Computed values

When the CaO2(001)/SrZnO2(101) interface is calculated with r2SCAN+rVV10, the work of separation per unit area is 1.07 J m-2, the minimum atom–atom distance between film and substrate is 2.10 Å and the dipole-induced potential shift at the interface is 1.35 eV.

We ran r2SCAN+rVV10 on P63/mmc C(0001) on Pnma SnSe(100) (remark: this method failed a lab check: work of separation) and found that its work of separation per unit area is 0.334 J m-2.